Computed values

According to HSE06 hybrid DFT, Al$_{8}$Sb$_{3}$P$_{5}$ [No. 5] has an energy of mixing from AlP and AlSb in the P42/mnm structure of 73.45 meV/atom.
According to SevenNet-0 (machine-learned potential), Al4Sb3P [Imma] has an energy of mixing from AlP and AlSb in the P42/mnm structure of 49.02 meV/atom.